With HSE, we obtain for the ScAg2InO4 (10-10) surface (space group P-3m1) (8.4 Å slab) a valence band maximum below the vacuum level of 6.02 eV. With GGA-PBEsol, we obtain for the ordered Mg0.5Cd0.5Se0.75Te0.25 (11-20) surface (space group R3m) (8.7 Å slab) a valence band maximum below the vacuum level of 5.70 eV. Calculations on a slab model of the (001) surface of KNaZnSe2 (approximately 8 Å thick, indexed in the ordered unit cell, with S on the outermost Se sites) with rMS-RPBEl yield a valence band maximum below the vacuum level of 4.49 eV. With r²SCAN, we obtain for the BeAg2SnS4 (100) surface (space group I-42m) (10.5 Å slab) a valence band maximum below the vacuum level of 5.53 eV. Calculations on the Ac2S2Te (11-20) surface (space group P-3m1) (9.7 Å slab) with TASK yield a valence band maximum below the vacuum level of 4.39 eV. Calculations on P at the Se position (P_Se) (site 3 of 4) in a sheet of VPtSe4 (dopant: P, 3.12%) with r²SCAN (remark: doubtful) yield a valence band maximum below the vacuum level of 5.42 eV. Calculations on the (311) surface of diamond cubic Si (space group Fd-3m) (16.4 Å film, hydrogen-capped) with LAK yield a valence band maximum below the vacuum level of 5.06 eV. With r²SCAN, we obtain for Ga at the Al position (Ga_Al) in a sheet of AlAsSiS (1 out of 12) (remark: doubtful) a valence band maximum below the vacuum level of 6.03 eV. Calculations on a 2D form of Hf2TiSnS8 (space group C2/m) (1L) with optB88-vdW yield a valence band maximum below the vacuum level of 6.75 eV. With vdW-DF3-opt2, we obtain for a neutral Pb-on-Sn antisite in a sheet of PbSnSe2 (36-atom cell) (remark: doubtful) a valence band maximum below the vacuum level of 5.94 eV. With r²SCAN, we obtain for the (110) surface of CsYHgSe3 (space group Cmcm) (4.1 Å film) a valence band maximum below the vacuum level of 5.06 eV. Calculations on the AgCuF6 (10-10) surface (space group R-3) (4.5 Å slab) with vdW-DF-C09 yield a valence band maximum below the vacuum level of 8.70 eV. Calculations on the (11-20) surface of HgBiAs (space group R3m) (10.0 Å film) with GGA-PBEsol yield a valence band maximum below the vacuum level of 4.25 eV. With mBEEF, we obtain for the CdGeTeO6 (11-20) surface (space group P312) (10.1 Å slab) a valence band maximum below the vacuum level of 7.70 eV. Calculations on the Cs2Pb2STe2 (010) surface (space group C2/m) (13.1 Å slab) with r²SCAN yield a valence band maximum below the vacuum level of 3.38 eV. With r2SCAN+D4, we obtain for a 2D form of ordered In0.5Ga0.5S0.5Se0.5 (space group Cm) (3-layer) (remark: doubtful) a valence band maximum below the vacuum level of 5.71 eV. Calculations on the (001) surface of CdSnO3 (space group Pnma) (11.0 Å film) with HSE yield a valence band maximum below the vacuum level of 7.57 eV. With HSE, we obtain for the ordered Cd0.2Zn0.8S0.8Se0.2 (100) surface (space group I-4m2) (5.8 Å slab) a valence band maximum below the vacuum level of 6.36 eV. With DFT-LDA, we obtain for the ordered Sc0.4In0.6N (11-20) surface (space group R3m) (3.5 Å slab) a valence band maximum below the vacuum level of 4.76 eV. Calculations on the Cs2MoOCl5 (100) surface (space group I4mm) (14.3 Å slab) with r2SCAN+D3(BJ) yield a valence band maximum below the vacuum level of 5.88 eV. Calculations on the Cs2SeF4Cl2 (101) surface (space group I4/m) (17.4 Å slab) with HSE yield a valence band maximum below the vacuum level of 6.69 eV. With r²SCAN, we obtain for the (100) surface of Cd2ZnSeTe2 (space group I-4m2) (4.4 Å film) a valence band maximum below the vacuum level of 5.58 eV. Calculations on a 2D form of ordered GaTe0.25Se0.25S0.5 (space group Pm) (2-layer) with r2SCAN+D3(BJ)-ATM (remark: doubtful) yield a valence band maximum below the vacuum level of 5.33 eV. With r²SCAN, we obtain for the Tl2ZnSnSe4 (100) surface (space group I-42m) (4.0 Å slab) a valence band maximum below the vacuum level of 5.74 eV. Calculations on the KNa2P (010) surface (space group Pmmn) (9.6 Å slab) with r2SCAN+D3(BJ) yield a valence band maximum below the vacuum level of 2.63 eV. Calculations on the LaSeF (11-20) surface (space group P63/mmc) (8.4 Å slab) with DFT-LDA yield a valence band maximum below the vacuum level of 5.23 eV. With HSE, we obtain for the Cs2RuO2Cl4 (100) surface (space group I4/mmm) (10.9 Å slab) a valence band maximum below the vacuum level of 7.47 eV. With GGA-PBEsol, we obtain for the LiTlSe2 (110) surface (space group I-42d) (4.2 Å slab) a valence band maximum below the vacuum level of 5.82 eV. With HISS, we obtain for the La2NiTiO6 (11-20) surface (space group R-3) (5.6 Å slab) (remark: not the ground state) a valence band maximum below the vacuum level of 6.47 eV. With GGA-PBEsol, we obtain for the ordered InP0.5As0.5 (110) surface (space group Pmn21) (8.2 Å slab) a valence band maximum below the vacuum level of 4.89 eV. Calculations on a 2D form of ordered HfS0.5Se1.5 (space group Pmn21) (1L) with mTASK yield a valence band maximum below the vacuum level of 6.02 eV. Calculations on the (11-20) surface of Cd5S2Se3 (space group R3m) (8.5 Å film) with HISS yield a valence band maximum below the vacuum level of 6.70 eV.